DFT results

crystal; symmetry; case; theory; remark; lowest eigenvalue of the elastic dipole tensor (positive for lattice expansion) [eV]; middle principal value of the elastic dipole tensor Pij (positive = expands the crystal) [eV]; largest eigenvalue of the defect force-dipole tensor (positive when the defect expands the lattice) [eV]
MnP-type NiSi; Pnma; interstitial He, in the lowest form on its migration path; r2SCAN; not checked against measurements; 6.7; 8.7; 8.8